DFT results

We ran r2SCAN+U on FrFe2Cl7 (Cm) and found that its net spin moment is 0.00 Bohr magnetons per atom. We ran r2SCAN+rVV10 on AgHgBr3 (Pmn21) and found that its net spin moment is 0.00 Bohr magnetons per atom. When Ba2CuO2(BO3) (P21/m) is calculated with r2SCAN, the net spin moment is 0.00 Bohr magnetons per atom. When Sc2Sn (No. 194) is calculated with r2SCAN, the net spin moment is 0.59 Bohr magnetons per atom. We ran r2SCAN on LiBaLaTeS2 (Pnma) and found that its net spin moment is 0.00 Bohr magnetons per atom. When CuMg4O5 (No. 12) is calculated with r2SCAN+U, the net spin moment is 0.00 Bohr magnetons per atom. When In7Pa3O18 (No. 2) is calculated with r2SCAN, the net spin moment is 0.00 Bohr magnetons per atom. When Nb2S5 (P21/m) is calculated with r2SCAN, the net spin moment is 0.00 Bohr magnetons per atom. We ran r2SCAN+rVV10 on CoGe2Se6 (C2/m) and found that its net spin moment is 0.00 Bohr magnetons per atom. We ran r2SCAN+rVV10 on Sc4As2S3 (C2) and found that its net spin moment is 0.00 Bohr magnetons per atom. We ran r2SCAN on α-sodium aluminum dioxide and found that its net spin moment is 0.00 Bohr magnetons per atom. We ran r2SCAN+rVV10 on TaFe2As3 (P21/m) and found that its net spin moment is 0.00 Bohr magnetons per atom.